r²SCAN+rVV10, for the best-conducting or the mean polarisation predicts that ZnInN (P4/nmm) has a ħω_p of the lowest plasmon (most conductive polarisation or polarisation average) of 10.85 eV. r²SCAN+rVV10, for the best-conducting or the mean polarisation predicts that LuSe$_3$ (Cmcm, No. 63) has a ħω_p of the lowest plasmon (most conductive polarisation or polarisation average) of 19.32 eV.